Calculated properties

compound & symmetry & case & functional & remark & Zr-91 spin-dipolar hyperfine constant A$_{dip}$ (A∥ = A$_{iso}$ + 2A_dip) [MHz] \\
\hline
monoclinic ZrO2 & P21/c & Cl on O's site next to interstitial H, charge +1, spin 1/2, on the O site with 3 Zr at a mean 2.09 Å, about C1 symmetry, nucleus: Zr with 7 O at 2.05 to 2.29 Å, 3.17 Å from the atom with the most spin & PBEsol on HSE06 geometries & hardly checked against measurements for such a metal; this charge is never the stable one; the orbital term is left out, and may be large; the isotropic part lacks core polarization & -5.50 \\
ordered Hf$_{0.5}$Zr$_{0.5}$O$_2$ & Pc, No. 7 & Sc–Si defect pair (Sc$_{Hf}$–Si$_{Hf}$), polar orthorhombic phase, Hf and Zr in alternate (001) planes, charge 0, spin 1/2, about C1 symmetry, nucleus: Zr with 7 O at 2.04 to 2.34 Å, 3.53 Å from the atom with the most spin & r2SCAN on HSE06 geometries & a lower, rearranged state exists; the isotropic part lacks core polarization; in a test radical the isotropic part was over 25% off the all-electron value & -0.20 \\